Computed values

formula  system  theory  remark  result
hydroxylated (101) face of α-cristobalite SiO2 with 4.9 OH nm⁻² present as single silanols  band of the umbrella of CH3 bonded to Si (3 modes per cell) at the reacting site before the step O-SiMe3* + MgCp2 → O-Mg(C5H5)* + Si(C5H5)Me3 (earlier: SiMe3(NMe2) binds at O-H and loses NMe2 as HNMe2), 1.6 nm² cell  rev-vdW-DF2  such values missed their lab check in r2SCAN+rVV10  intensity-weighted harmonic frequency ΣI_iω_i/ΣI_i 1243 cm-1
H2O adsorbate on the Hf/N-terminated HfN(100) facet  -  rev-vdW-DF2  -  shortest O-Hf distance (adsorbate O, surface Hf) 2.36 Å; length of the O–H bond in the adsorbed state 0.98 Å